DFT results

Within ωB97M-V//ωB97X-D3(BJ), the gas-phase dissociative ionization e⁻ + ReO3(OH) → ReO2(OH) + O⁺ + 2 e⁻ (remark: not checked against measurements) is found to have a thermodynamic threshold energy at 0 K of 19.41 eV. the gas-phase dissociative electron attachment e⁻ + ScCl2(OMe) → ScCl2⁻ + OCH3 was studied in ωB97M-V//ωB97X-D3(BJ) (remark: not checked against measurements; unsure, as CCSD(T) disagrees), where its thermodynamic threshold energy at 0 K equals 3.40 eV.